Calculated properties

Calculations on B_Al in NiAl(100) (Al-terminated, top-plane site) with rev-vdW-DF2 yield a Δz of B from the topmost clean-surface atoms (positive outward) of -0.69 Å, a B displacement from the ideal lattice site of 0.69 Å, a r(B–nearest Ni) of 1.98 Å, a r(B–nearest Al) of 2.25 Å, a q_Bader(B) of -0.37 e and a maximum host-atom displacement of 0.21 Å.